Within r²SCAN+rVV10, Ba-substituted perovskite SrTiO3 (1 Ba on Sr sites per 4 formula units) (stress-free, space group Pm, pseudocubic axes a ≤ b ≤ c) (remark: not checked against measurements; a lower form of the perovskite cell exists; the cell is polar, so this may be a frozen ferroelectric's response; omits the quantum motion that keeps real SrTiO3 non-polar; includes local shifts around the defects) is found to have a P_ion (formal charges) of 14.2 μC cm⁻². (Ga, V) co-doped rutile TiO2 with 1 Ga and 1 V on Ti sites in 8 formula units (energetically most favorable arrangement found, stress-free (P1), referred to the ideal rutile cell with a ≤ b) was studied in DFT-LDA (remark: not checked against measurements; the cell is polar, so this may be a frozen ferroelectric's response; undoped rutile TiO2 comes out much too soft; includes local shifts around the defects), where its P_ion (formal charges) equals 13.4 μC cm⁻².